DFT results

When CaCu2 (P6/mmm) is calculated with PBE, the atomic volume is 19.8 Å3/atom. We ran r2SCAN on BaPa2O6 (P-31m) and found that its atomic volume is 18.6 Å3/atom.